First-principles data

At the DFT (PBEsol) level, NaCl-type magnesium selenide shows a C44 of 43.14 GPa, a ν_H of 0.223, a longitudinal wave velocity of the polycrystalline aggregate of 5.427 km s⁻¹, a shear sound speed (polycrystalline) of 3.241 km s⁻¹ and a θ_D from the mean sound velocity of 392.0 K.

At the LAK level, YScAlN3 (space group P3m1) shows a ΔH_f of -1.60 eV/atom.

According to DFT (PBE), Al₂RhMo (space group P4/mmm) has a density of states N(E) averaged over approximately E_F ± 0.2 eV of 0.567 states/eV per atom and an average v_F of 5.727 10⁵ m/s.

At the DFT-LDA level, SnAg (space group P3̄m1) (lattice parameters set to AgAl values) (remark: doubtful) shows a density of states N(E) averaged over approximately E_F ± 0.2 eV of 0.357 states/eV per atom and an average v_F of 10.31 10⁵ m/s.

Experiment gives NaCl (Fm-3m) a band gap of 8.61 eV (NaCl structure). According to GW (G0W0@LDA), rock-salt NaCl (space group Fm-3m) has a calculated minimum direct band gap of 8.079 eV.

According to DFT (PBEsol), Al₂ScGaN₄ (space group R3̄m) has a calculated minimum direct band gap of 2.164 eV.

At the DFT (PBEsol) level, Al2CGe (space group P63/mmc) shows a volume of 13.1 A^3/atom.

According to DFT (PBEsol), SnNi₂Hf₂Ge (space group P4̄m2) has a G_VRH of 86.90 GPa, an E_VRH of 218.1 GPa, a Γ-point frequency of the computational cell's topmost phonon branch of 260.3 cm⁻¹, an energy of mixing ΔE_mix (reference states: HfNiSn and HfNiGe, both in space group F4̄3m) of 26.03 meV atom⁻¹, a ν_H of 0.255 and a longitudinal wave velocity of the polycrystalline aggregate of 4.970 km s⁻¹.